Calculated properties

crystal  system  method  result
tetragonal ZrO2  Pt_Zr  HSE06  Pt–O nearest-neighbour bond length for charge -4 1.96 Å; off-center distance of the Pt dopant, charge state -4 1.25 Å
sinoite (Si2ON2)  Pt_Si  HSE06  Pt–O nearest-neighbour bond length for charge +1 1.88 Å; off-center distance of the Pt dopant, charge state +1 0.28 Å; Pt–O nearest-neighbour bond length for charge 0 1.95 Å; off-center distance of the Pt dopant, charge state 0 0.37 Å; Pt–O nearest-neighbour bond length for charge -1 1.97 Å; off-center distance of the Pt dopant, charge state -1 0.42 Å